DFT results

- Ba₂Pd₃PtGa₄ (P4̄m2, tetragonal): r2SCAN meta-GGA bulk resistivity times mean free path along the axis where the product is largest 39.3 ×10⁻¹⁶ Ω m²
- SbAs₂P (Pm, monoclinic): HSE06 hybrid DFT theoretical energy band gap 0.0 eV
- Na₃Pr(BO₃)₂ (P2₁/c, monoclinic): r2SCAN meta-GGA average net Bader charge per Na atom 0.88 e, average net Bader charge per Pr atom 2.26 e, average net Bader charge per B atom 2.38 e, average net Bader charge per O atom -1.61 e
- V5Ga4 (I4/mmm): r2SCAN meta-GGA shortest Ga–Ga distance 2.61 Å, minimum vanadium–gallium bond distance d_min 2.64 Å
- Ti₃SnO₈ (Immm, orthorhombic): r2SCAN meta-GGA electric field gradient V_zz at Sn 3.62 ×10²¹ V/m², tin electric field gradient (EFG) asymmetry parameter 0.67
- Mg₆AgZn (I4/mmm, tetragonal): r2SCAN meta-GGA bandwidth of hyperbolic dispersion 0.00 eV, mean imaginary dielectric constant ε₂ due to interband transitions at wavelengths of 800 to 2500 nm 58
- TaNbS (P4/nmm, tetragonal): HSE06 hybrid DFT theoretical energy band gap 0.0 eV
- ZrFeBC (P4/nmm, tetragonal): r2SCAN meta-GGA unscreened plasma energy of the conduction electrons 2.72 eV, minimum unscreened ħω_p over polarizations 2.09 eV, energy of the lowest plasmon mode 20.12 eV, solar absorptance of an opaque sample 43 %, visible transmittance T_vis at a film thickness of 10 nm 22 %, bandwidth of hyperbolic dispersion 0.00 eV
- CrOF3 (P41): r2SCAN+U theoretical energy band gap 2.0 eV
- titanite-type NaFe(AsO₄)F: r2SCAN+U single-crystal elastic constant C46 7.4 GPa
- VO2Te (C2/m): r2SCAN+U modulus of the oxygen nuclear quadrupole coupling e²Qq/h 3.25 MHz, highest zero-field quadrupole resonance frequency of the O nuclei 0.974 MHz, electric field gradient V_zz at Te 73.8 ×10²¹ V/m², tellurium electric field gradient (EFG) asymmetry parameter 0.25
- Li₂Ni₃TeO₈ (C2/m, monoclinic): r2SCAN+U electron mass parallel to the a-axis 1.9 m_e, electron effective mass along [010] 2.3 m_e, m_e* (⊥ ab) 15 m_e
- Ta6WRu5 (Immm), 99Ru Mössbauer spectrum: r2SCAN meta-GGA mean isomer shift δ with respect to metallic ruthenium -0.02 mm/s
- Zn₂SnGeAs₄ (I4̄, tetragonal): r2SCAN meta-GGA in-plane (ab) electron effective mass 0.041 m_e, electron effective mass along c 0.043 m_e
- Sr₄AuIn (C2/c, monoclinic): r2SCAN meta-GGA average net Bader charge per Sr atom 1.16 e, average net Bader charge per Au atom -2.00 e, average net Bader charge per In atom -2.62 e
- HfNbFe₂ (P4/mmm, tetragonal): r2SCAN meta-GGA interband ε_2 at 3 eV 20, interband ε_2 at 5 eV 12